* CdV4C2 [P-3m1]: DFT-r2SCAN bulk modulus K 178 GPa
* NiMg7Ca2Te9 [R3m]: r²SCAN+rVV10 bulk modulus K 52 GPa
* Ti4GdC2O4 [Cmcm]: DFT-r2SCAN bulk modulus K 220 GPa
* BiMgLi7 [P3m1]: r²SCAN+rVV10 bulk modulus K 22 GPa
* Ni3V [Pmmn]: DFT-r2SCAN bulk modulus K 240 GPa
* Zr3SbO8 [P1]: DFT-r2SCAN bulk modulus K 67 GPa
* Fe3Al2O2N [P-3m1]: DFT-r2SCAN bulk modulus K 183 GPa
* WTeS [Cm]: r²SCAN+rVV10 bulk modulus K 45 GPa
* spinel CuRh2S4 [Fd-3m]: DFT-r2SCAN bulk modulus K 120 GPa
* BiCa4Sr12As3Te10 [Pm]: r²SCAN+rVV10 bulk modulus K 36 GPa
* apatite-type Dy5Si3O12N: DFT-PBEsol bulk modulus K 121 GPa
* ordered Mg0.5Zn0.5O [Pna21]: DFT-r2SCAN bulk modulus K 137 GPa